Simulation summary

a (10-10)-oriented EuHgPb surface (P63mc, No. 186) (8.6 Å slab) was studied in HSEsol, where its calculated bandgap equals 0.00 eV.

NaAcPb2Se2S2 (Imm2) was studied in DFT-HSE06, where its calculated bandgap equals 1.57 eV.

a (10-11)-oriented Rh2Pd3 surface (R-3m, No. 166) (9.4 Å slab) was studied in HSE03, where its calculated bandgap equals 0.00 eV.

Within DFT-HSE06, a (101)-oriented Ti3Mo2Al surface (P4/mmm, No. 123) (12.1 Å slab) is found to have a calculated bandgap of 0.00 eV.

Within DFT-PBEsol, a (10-10)-oriented Ti6In2N surface (P-3m1, No. 164) (10.2 Å slab) is found to have a calculated bandgap of 0.00 eV.

a (100)-oriented Ag2GeSSe2 surface (Cmc21, No. 36) (6.1 Å slab) was studied in DFT-r2SCAN, where its calculated bandgap equals 1.51 eV.

a (001)-oriented Na2AgCl3 surface (Immm, No. 71) (11.7 Å slab) was studied in HSEsol, where its calculated bandgap equals 3.93 eV.

Within DFT-HSE06, a (10-10) film of RbVBr3 (about 13 Å thick, with K for the outermost Rb) is found to have a calculated bandgap of 3.08 eV.

Within DFT-PBEsol, GaAl4As4Sb (I-4m2, No. 119) is found to have a calculated bandgap of 0.83 eV.

Within WC, TaNb2Ge2 (P4/mbm, No. 127) is found to have a calculated bandgap of 0.00 eV.

The (100) surface of CoPt4Ni4 (I4/mmm) (7.9 Å film) was studied in DFT-HSE06, where its calculated bandgap equals 0.00 eV.

a (100)-oriented ZrNb2C2 surface (Immm, No. 71) (8.1 Å slab) was studied in HSEsol, where its calculated bandgap equals 0.00 eV.